First-principles data

Hf4N4TiV (Cm) was studied in SCAN (remark: doubtful: it includes the strain energy of another functional's geometry), where its mixing energy relative to Hf2TiN2 and Hf2VN2 in the C2/m structure equals 10.46 meV per atom.